{"formula": "MgMo6S8", "sg": "R-3", "case": "(01-12) surface", "xc": "r²SCAN", "surface energy [J/m2]": 0.55}